compound  case  functional  remark  result
clean (100)-oriented TiN surface  reaction MoO2Cl2 → MoO2Cl2* (between the inhibitors) at a full inhibitor layer of 2,2,6,6-tetramethyl-3,5-heptanedione (enol) (bound by Hthd → C11H19O2* + ½ H2; 1.7 per nm²), 10 Pa gas pressure, 1.78 nm² cell  transition-state theory on rev-vdW-DF2//r²SCAN+rVV10  not checked against measurements; from a constrained structure, not a true saddle; its electronic state is in doubt; the adsorbed precursor is ionized, so this holds only at about one per cell; the top may be a constrained point on the way into the layer; with estimated vibrations  lg(k/s⁻¹) for the reaction starting from the adsorbed state, 400 °C 10.0
(2×1)-O/W(110) with 1/2 ML of O at 3-fold sites  reaction Ru(EtCp)2 → Ru(EtCp)* + EtCp* (Ru(EtCp)2 = bis(ethylcyclopentadienyl)ruthenium), 10 Pa gas pressure, 1.13 nm² cell  transition-state theory on rev-vdW-DF2//r²SCAN+rVV10  this method missed its lab check on sticking probabilities; the saddle covers only part of the step; with estimated vibrations  lg(k/s⁻¹) for the reaction starting from the adsorbed state, 250 °C 0.6
a-HfO₂ (6.7 OH/nm²)  trichloro(propyl)silane adsorbed, lateral cell area: 1.19 nm²  transition-state theory on r²SCAN+rVV10  not checked against measurements; includes a rearrangement of the surface; one patch of a glass that a learned potential made  Arrhenius E_des for intact molecular desorption at 250 °C 0.84 eV; log10 of the pre-exponential for desorption of the adsorbed molecule without reaction, in s⁻¹, at 250 °C 18.9; decadic logarithm of the molecular desorption rate constant in s⁻¹ at 150 °C 8.9; decadic logarithm of the molecular desorption rate constant in s⁻¹ at 250 °C 10.8; decadic logarithm of the molecular desorption rate constant in s⁻¹ at 350 °C 12.1; decadic logarithm of the molecular desorption rate constant in s⁻¹ at 450 °C 13.0
a-SiO₂ (4.1 OH/nm²)  reaction C2F3O2* + H2O → CF3COOH + OH* at a full inhibitor layer of CF3COOH (bound by CF3COOH + OH* → C2O2F3* + H2O; 3.4 per nm²), 10 Pa gas pressure, 1.45 nm² cell  transition-state theory on ωB97M-V//r²SCAN+rVV10  r2SCAN+rVV10 missed its lab check on layers' densities and losses; one patch of a glass that a learned potential made; the slab has a lower form; with estimated vibrations  −k_B d ln k_des/d(1/T) of the gaseous product at 250 °C 0.70 eV; log10 of the rate coefficient for desorption of the gaseous product in s⁻¹ at 250 °C 10.5
bare ruthenium(0001)  reaction C7H18NSi* + H2O → SiMe3(NEt2) + OH* at a full inhibitor layer of (diethylamino)trimethylsilane (bound by SiMe3(NEt2) → SiC7H18N* + ½ H2; 1.9 per nm²), 10 Pa gas pressure, 1.57 nm² cell  transition-state theory on r²SCAN+rVV10  this method missed its lab check on layers' densities and losses; includes a rearrangement of the surface; other bonds change too; the loss may only thin the layer  log10(net TOF / s⁻¹) at 150 °C, without competing reactions -4.3; log10(net TOF / s⁻¹) at 250 °C, without competing reactions -3.3; log10(net TOF / s⁻¹) at 350 °C, without competing reactions -2.5; log10(net TOF / s⁻¹) at 450 °C, without competing reactions -2.0
bare copper(111)  reaction CoCp(CO)2 → C7H4CoO2* + H* (by C-H scission; CoCp(CO)2 = dicarbonyl(cyclopentadienyl)cobalt), lateral cell area: 0.88 nm²  r²SCAN+rVV10  -  QTAIM charge of the reacting C atom at the transition state -0.30 e; QTAIM charge of the reacting H atom at the transition state -0.06 e